{"compound": "hydroxylated wurtzite ZnO(0001), with 5.6 bridging OH per nm²", "system": "Cl atom (in ClH2Si; bonded to Si) of reacted SiH2Cl2 (split into ClH2Si (on O) and Cl (on Zn)), coverage 0.92 per nm²", "method": "r2SCAN on r2SCAN+rVV10 geometries", "remark": "the slab has an unscreened polarization field; other products may be lower", "ground-state partial charge on Cl from Bader analysis [e]": -0.79, "Bader charge on core-ionised Cl, counting the hole's positive charge [e]": -0.01, "adsorbate Bader electron gain in the core-hole state (overstates charge transfer)": 0.16}